When a neutral C antisite on the N site (site 1 of 2) in orthorhombic Ti₄CN₃ [Cmmm] (periodic cell with 32 atoms) is calculated with AM05, the density of states N(E) averaged over approximately EF ± 0.4 eV is 0.351 states/eV per atom.
We ran rigid-ion Morse (force field) on a (001) slab of monoclinic ordered Zr₀.₅Ti₀.₅O₂ [P2/c] (10.2-Å-thick slab) and found that its surface energy per unit area is 1.4 J m⁻².
When a neutral vacant Si site in wurtzite SiC (36-atom host supercell, C-rich regime) is calculated with PET-OMat-S (machine-learned potential), the defect formation energy is 7.1 eV.
We ran vdW-DF on a 2D form of monoclinic ordered Hf₀.₅Zr₀.₅S₂ [P2₁/m] (1L nanosheet) (remark: doubtful: it includes the strain energy of another functional's geometry) and found that its enthalpy of formation is -1.7 eV per atom.
When a neutral O interstitial defect in trigonal Pt₂SnSe₆ [P3̄m1] (periodic cell with 36 atoms) is calculated with r²SCAN+D3(BJ), the largest displacement magnitude among host-lattice atoms is 0.570 Å.
When tetragonal H₄Pb₂CuO₄BrCl [P4mm] is calculated with PBE+U (remark: doubtful: it includes the strain energy of another functional's geometry), the excess enthalpy over a mechanical mixture of P4mm H₄Pb₂CuO₄Cl₂ and P4mm H₄Pb₂CuO₄Br₂ is 5.214 meV/atom.
We ran revPBE on a (010) slab of β-Ag₂Te (6.6-Å-thick slab) and found that its electron affinity χ is 4.0 eV.
When a neutral vacant Si site (next to 3 Si) in rhombohedral ordered Sn₀.₁₂₅Si₀.₈₇₅ [R3] (32-atom host supercell, Si-rich regime) is calculated with DFT (PBE) (remark: doubtful: it includes the strain energy of another functional's geometry), the defect formation energy is 0.7 eV.